Simulation summary

When monoclinic Cu4Co3AlO8 [P2/m] is calculated with r2SCAN+U, the mass density is 6.17 g/cm³ and the E_compound − E_competing phases is -4 meV/atom.
When hexagonal YNb3O6 [P6_322] is calculated with r²SCAN, the mass density is 6.03 g/cm³ and the cohesive energy is 7.04 eV per atom.
We ran r²SCAN on monoclinic CaNd3Sc4Te8 [P2/m] (no spin) and found that its mass density is 6.06 g/cm³ and its density of states at the Fermi level is 0.616 per eV per atom.
We ran r²SCAN on rhombohedral Li4NiPdCu2H12 [R-3m] and found that its mass density is 3.67 g/cm³, its E_compound − E_competing phases is 41 meV/atom, its cohesive energy is 2.75 eV per atom and its density of states at the Fermi level is 0.13 per eV per atom.
When rhombohedral ZnBe4Te5 [R3m] is calculated with r2SCAN+rVV10, the mass density is 5.22 g/cm³, the E_compound − E_competing phases is 18 meV/atom and the cohesive energy is 3.43 eV per atom.
We ran r2SCAN+rVV10 on YInSe2 [R-3m] and found that its mass density is 5.36 g/cm³, its E_compound − E_competing phases is 33 meV/atom and its cohesive energy is 4.60 eV per atom.
We ran r²SCAN on hexagonal TiRe4N3 [P6_3/mmc] and found that its mass density is 15.84 g/cm³, its E_compound − E_competing phases is 73 meV/atom, its cohesive energy is 6.65 eV per atom and its density of states at the Fermi level is 0.25 per eV per atom.
We ran r²SCAN on VRuRh3Ir [Amm2] and found that its mass density is 13.28 g/cm³, its E_compound − E_competing phases is 52 meV/atom, its cohesive energy is 6.00 eV per atom and its density of states at the Fermi level is 0.83 per eV per atom.